amorphous In-Ga-Zn-O (In:Ga:Zn = 1:2:1), Ga atom (bonded to 6 O; 3.81 Å from the defect) at an O vacancy with one H 2.4 Å away (charge -1; as H on metal; the missing O was bonded to 3 Ga; the metals nearest to the vacant site are Ga at 1.4 Å, Zn at 2.0 Å, Ga at 2.3 Å, Zn at 3.0 Å and Ga at 3.2 Å) by HSE06 on r2SCAN geometries (remark: such values missed their lab check; a learned potential made the glass; metals trap two of the electrons, and in HSE06 such forms are almost never as stable as charge +1) -> quadrupole coupling C_Q of ⁷¹Ga 18.7 MHz
amorphous In-Ga-Zn-O (In:Ga:Zn = 1:4:1), Ga atom (bonded to 5 O; 2.83 Å from the defect) at an O vacancy holding one H (charge -1; as H on metal; the missing O was bonded to 1 In, 1 Ga and 1 Zn; nearest metals Zn at 2.2 Å, Ga at 2.2 Å, In at 2.5 Å, Ga at 2.8 Å and Zn at 3.1 Å) by r2SCAN (remark: such values missed their lab check; a learned potential made the glass; it may ionize in a larger cell; metals trap two of the electrons, and in HSE06 such forms are almost never as stable as charge +1) -> quadrupole coupling C_Q of ⁷¹Ga -13.4 MHz, field-gradient asymmetry η 0.56
amorphous In-Ga-Zn-O (In:Ga:Zn = 2:1:2), Ga atom (bonded to 4 O at 1.82 to 1.86 Å) (the lower in coupling of 2 such), pristine structure from quench run 5 by r2SCAN (remark: such values missed their lab check; a learned potential made the glass) -> quadrupole coupling C_Q of ⁷¹Ga -5.8 MHz, field-gradient asymmetry η 0.20
amorphous oxide of In and Ga in the atomic ratio 1:2, Ga atom (bonded to 4 O; 3.55 Å from the defect) at an O vacancy (charge +2; the missing O was bonded to 2 In and 1 Ga; nearest metals Ga at 2.2 Å, In at 2.5 Å, Ga at 2.5 Å, In at 2.9 Å and In at 3.5 Å) by HSE06 on r2SCAN geometries (remark: such values missed their lab check; a learned potential made the glass) -> quadrupole coupling C_Q of ⁷¹Ga 19.2 MHz
amorphous oxide of Ga and Zn in the atomic ratio 1:5, Ga atom (bonded to 4 O; 3.27 Å from the defect) at an O vacancy holding two H (charge 0; as two H on metals; the missing O was bonded to 1 Ga and 3 Zn; nearest metals Ga at 1.8 Å, Zn at 2.0 Å, Zn at 2.7 Å, Zn at 2.8 Å and Zn at 3.1 Å) by r2SCAN (remark: such values missed their lab check; a learned potential made the glass) -> quadrupole coupling C_Q of ⁷¹Ga -17.5 MHz, field-gradient asymmetry η 0.38
a-InGaZnO4 at a low density of 5.24 g/cm³, Ga atom (bonded to 4 O; 3.56 Å from the defect) at an O vacancy with one H 2.4 Å away (charge -1; as H on metal; the missing O was bonded to 1 Ga and 2 Zn; the metals nearest to the vacant site are Zn at 1.5 Å, Ga at 1.6 Å, Zn at 1.6 Å, Zn at 3.5 Å and Ga at 3.6 Å) by r2SCAN (remark: such values missed their lab check; a learned potential made the glass; metals trap two of the electrons, and in HSE06 such forms are almost never as stable as charge +1) -> quadrupole coupling C_Q of ⁷¹Ga 19.8 MHz, field-gradient asymmetry η 0.78
Ga2O3 in the amorphous state, Ga atom (bonded to 5 O at 1.85 to 2.01 Å), pristine structure from quench run 6 by r2SCAN (remark: such values missed their lab check; a learned potential made the glass) -> quadrupole coupling C_Q of ⁷¹Ga -18.0 MHz, field-gradient asymmetry η 0.57
amorphous In-Ga-Zn-O (In:Ga:Zn = 4:1:1), Ga atom (bonded to 5 O; 3.94 Å from the defect) at an O vacancy holding one H (charge +1; as H on metal; the missing O was bonded to 2 In and 1 Ga; nearest metals Ga at 1.7 Å, In at 2.4 Å, In at 2.6 Å, In at 3.3 Å and In at 3.6 Å) by HSE06 on r2SCAN geometries (remark: such values missed their lab check; a learned potential made the glass) -> quadrupole coupling C_Q of ⁷¹Ga -11.4 MHz
amorphous oxide of In and Ga in the atomic ratio 1:1, Ga atom (bonded to 4 O at 1.86 to 1.89 Å) (the lower in coupling of 2 such), pristine structure from quench run 5 by r2SCAN (remark: such values missed their lab check; a learned potential made the glass; the sign means little, as η is near 1) -> quadrupole coupling C_Q of ⁷¹Ga -12.6 MHz, field-gradient asymmetry η 1
amorphous In-Ga-Zn-O (In:Ga:Zn = 5:1:6), Ga atom (bonded to 4 O; 3.72 Å from the defect) at an O vacancy holding two H (charge 0; as two H on metals; the missing O was bonded to 4 Zn; nearest metals Zn at 1.9 Å, Zn at 1.9 Å, Zn at 1.9 Å, Zn at 2.2 Å and Ga at 3.5 Å) by HSE06 on r2SCAN geometries (remark: such values missed their lab check; a learned potential made the glass) -> quadrupole coupling C_Q of ⁷¹Ga -7.5 MHz
amorphous In-Ga oxide (In:Ga = 2:1), Ga atom (bonded to 5 O; 2.85 Å from the defect) at interstitial H (charge -1; as H on metal; nearest metals Ga at 1.7 Å, In at 2.2 Å, In at 2.8 Å, Ga at 2.9 Å and Ga at 3.1 Å) by HSE06 on r2SCAN geometries (remark: such values missed their lab check; a learned potential made the glass; the structure isn't a minimum in HSE06; usually not the lowest form at this charge) -> quadrupole coupling C_Q of ⁷¹Ga 21.4 MHz
amorphous oxide of Ga and Zn in the atomic ratio 1:1, Ga atom (bonded to 4 O; 3.07 Å from the defect) at interstitial H (charge -1; as a hydroxyl; nearest metals Zn at 2.2 Å, Zn at 2.4 Å, Ga at 2.5 Å, Ga at 3.0 Å and Ga at 3.0 Å) by LAK on r2SCAN geometries (remark: such values missed their lab check; a learned potential made the glass; metals trap two of the electrons; includes a lasting rearrangement of the glass) -> quadrupole coupling C_Q of ⁷¹Ga -5.1 MHz
amorphous oxide of In and Ga in the atomic ratio 1:5, Ga atom (with a share of the trapped electrons; neighbours O at 1.82, 1.92 and 2.02 Å; nearest metal Ga at 2.56 Å; 1.54 Å from the defect) at an O vacancy (charge 0; the missing O was bonded to 3 Ga; nearest metals Ga at 1.5 Å, Ga at 1.8 Å, Ga at 2.4 Å, Ga at 2.9 Å and In at 3.6 Å) by LAK on r2SCAN geometries (remark: such values missed their lab check; a learned potential made the glass) -> quadrupole coupling C_Q of ⁷¹Ga -23.2 MHz, field-gradient asymmetry η 0.73
amorphous oxide of Ga and Zn in the atomic ratio 2:1, Ga atom (bonded to 4 O; to 5 O without the defect; 2.43 Å from the defect) at an O vacancy (charge +2; the missing O was bonded to 2 Ga and 2 Zn; nearest metals Ga at 2.1 Å, Zn at 2.2 Å, Ga at 2.4 Å, Ga at 3.5 Å and Zn at 3.5 Å) by LAK on r2SCAN geometries (remark: such values missed their lab check; a learned potential made the glass; includes a lasting rearrangement of the glass) -> quadrupole coupling C_Q of ⁷¹Ga 26.3 MHz
amorphous oxide of Ga and Zn in the atomic ratio 1:2, Ga atom (bonded to 4 O; to 5 O without the defect; 2.18 Å from the defect) at an O vacancy with one H 2.1 Å away (charge +1; as H on metal; the missing O was bonded to 3 Ga; the metals nearest to the vacant site are Ga at 1.9 Å, Ga at 2.2 Å, Ga at 2.4 Å, Zn at 2.6 Å and Zn at 2.7 Å) by LAK on r2SCAN geometries (remark: such values missed their lab check; a learned potential made the glass) -> quadrupole coupling C_Q of ⁷¹Ga -12.5 MHz
amorphous In-Ga-Zn oxide (In:Ga:Zn = 2:3:1), Ga atom (bonded to 4 O; 3.46 Å from the defect) at interstitial H (charge -1; as a hydroxyl; nearest metals In at 2.3 Å, Ga at 2.5 Å, Ga at 2.6 Å, Ga at 2.7 Å and Zn at 3.0 Å) by HSE06 on r2SCAN geometries (remark: such values missed their lab check; a learned potential made the glass; metals trap two of the electrons, and in HSE06 such forms are almost never as stable as charge +1; includes a lasting rearrangement of the glass; the sign means little, as η is near 1) -> quadrupole coupling C_Q of ⁷¹Ga -14.9 MHz
amorphous In-Ga-Zn oxide (In:Ga:Zn = 1:3:2), Ga atom (bonded to 4 O; 3.40 Å from the defect) at an O vacancy with one H 3.9 Å away (charge -1; as H on metal; the missing O was bonded to 2 Ga and 1 Zn; the metals nearest to the vacant site are Zn at 1.2 Å, Ga at 1.8 Å, Ga at 2.2 Å, Zn at 3.1 Å and Zn at 3.6 Å) by HSE06 on r2SCAN geometries (remark: such values missed their lab check; a learned potential made the glass; metals trap two of the electrons, and in HSE06 such forms are almost never as stable as charge +1; includes a lasting rearrangement of the glass) -> quadrupole coupling C_Q of ⁷¹Ga 12.1 MHz
amorphous In-Ga-Zn-O (In:Ga:Zn = 2:1:3), Ga atom (bonded to 5 O; 2.67 Å from the defect) at interstitial H (charge -1; as a hydroxyl; nearest metals Zn at 2.5 Å, Ga at 2.7 Å, Zn at 2.7 Å, In at 2.9 Å and In at 2.9 Å) by r2SCAN (remark: such values missed their lab check; a learned potential made the glass; it may ionize in a larger cell; metals trap two of the electrons, and in HSE06 such forms are almost never as stable as charge +1; includes a lasting rearrangement of the glass; the sign means little, as η is near 1) -> quadrupole coupling C_Q of ⁷¹Ga -11.9 MHz, field-gradient asymmetry η 0.96
amorphous oxide of Ga and Zn in the atomic ratio 5:1, Ga atom (with a share of the trapped electrons; neighbours O at 1.91, 1.92 and 1.98 Å; nearest metal Ga at 2.60 Å; 1.38 Å from the defect) at an O vacancy (charge 0; the missing O was bonded to 3 Ga; nearest metals Ga at 1.4 Å, Ga at 1.6 Å, Ga at 2.0 Å, Ga at 2.8 Å and Zn at 3.1 Å) by HSE06 on r2SCAN geometries (remark: such values missed their lab check; a learned potential made the glass) -> quadrupole coupling C_Q of ⁷¹Ga -17.3 MHz, field-gradient asymmetry η 0.60
amorphous In-Ga-Zn-O (In:Ga:Zn = 1:3:6), Ga atom (bonded to 4 O and 1 H; to 4 O without the defect; 1.90 Å from the defect) at an O vacancy with one H 4.0 Å away (charge -1; as H on metal; the missing O was bonded to 2 Ga and 2 Zn; the metals nearest to the vacant site are Ga at 1.3 Å, Zn at 1.8 Å, Zn at 2.0 Å, Zn at 3.1 Å and Ga at 3.6 Å) by LAK on r2SCAN geometries (remark: such values missed their lab check; a learned potential made the glass; metals trap two of the electrons, and in HSE06 such forms are almost never as stable as charge +1; includes a lasting rearrangement of the glass) -> quadrupole coupling C_Q of ⁷¹Ga 13.9 MHz
amorphous In-Ga-Zn-O (In:Ga:Zn = 3:1:1), Ga atom (bonded to 4 O; 2.77 Å from the defect) at interstitial H (charge -1; as H on metal; nearest metals In at 1.9 Å, In at 2.2 Å, Ga at 2.8 Å, Zn at 2.9 Å and In at 2.9 Å) by HSE06 on r2SCAN geometries (remark: such values missed their lab check; a learned potential made the glass; usually not the lowest form at this charge; the sign means little, as η is near 1) -> quadrupole coupling C_Q of ⁷¹Ga -17.8 MHz